Calculations on 2H-WTe2 with r2SCAN+rVV10 yield a relative energy E_rel (reference: R3m structure) of -4.67 meV/atom.